First-principles data

According to r2SCAN meta-GGA, the neutral F_i defect in monoclinic KH3Cu2P2O8F2 in C2/m (supercell of 36 atoms) has a net spin moment of the cell of 5 μB and a largest spin moment on one atom of 0.924 μB.

According to HSE06 hybrid DFT, a neutral C interstitial in Pt6Zn8Al in R-3 (30-atom cell, from the pure elements) (remark: doubtful: it includes the strain energy of another functional's geometry) has a formation energy of 3.08 eV.